Simulation summary

Calculations on Sr5CaS6 (C2/m) with hybrid DFT (HSE06) yield a calculated band-gap energy of 3.43 eV.
Calculations on Na<sub>2</sub>ErPuO<sub>6</sub> (R-3) with hybrid DFT (HSE06) (remark: 4f levels left out) yield a calculated band-gap energy of 3.24 eV.
Calculations on BaMn<sub>2</sub>O<sub>3</sub> (Immm) with hybrid DFT (HSE06) yield a calculated band-gap energy of 2.69 eV.
With hybrid DFT (HSE06), we obtain for hafnium germanate (I4<sub>1</sub>/amd) a calculated band-gap energy of 6.26 eV.
With hybrid DFT (HSE06), we obtain for Na<sub>3</sub>SrEu<sub>2</sub>Bi<sub>3</sub> (Amm2) a calculated band-gap energy of 0.82 eV.
Calculations on Hf<sub>4</sub>Ni<sub>3</sub>Cu (Pmm2) with DFT (r2SCAN) yield a calculated band-gap energy of 0.00 eV.
Calculations on BaVSeS2 (Amm2) with hybrid DFT (HSE06) yield a calculated band-gap energy of 0.00 eV.
Calculations on Rb<sub>2</sub>BaCr<sub>3</sub>F<sub>12</sub> (R-3m) with hybrid DFT (HSE06) yield a calculated band-gap energy of 0.00 eV.
Calculations on potassium nonahydridorhenate (P-62m) with GW (G0W0@r²SCAN) yield a calculated band-gap energy of 7.94 eV.
Calculations on CoPt<sub>6</sub>In (P4/mmm) with hybrid DFT (HSE06) yield a calculated band-gap energy of 0.00 eV.
Calculations on ZrGeTe<sub>3</sub> (Pnma) with hybrid DFT (HSE06) yield a calculated band-gap energy of 0.41 eV.
Calculations on C17H20N2O (P1) with hybrid DFT (HSE06) yield a calculated band-gap energy of 4.42 eV.
With hybrid DFT (HSE06), we obtain for C<sub>6</sub>H<sub>10</sub>Cl<sub>4</sub>N<sub>2</sub>Pt (P2<sub>1</sub>/c) a calculated band-gap energy of 3.52 eV.
Calculations on SrCI (C2/m) with hybrid DFT (HSE06) yield a calculated band-gap energy of 3.72 eV.
Calculations on Ag<sub>2</sub>Cr<sub>3</sub>TaS<sub>8</sub> (Pmna) with hybrid DFT (HSE06) yield a calculated band-gap energy of 0.94 eV.
With r²SCAN+U+rVV10, we obtain for Cs<sub>5</sub>V<sub>2</sub>Cl<sub>12</sub> (P-1) a calculated band-gap energy of 0.00 eV.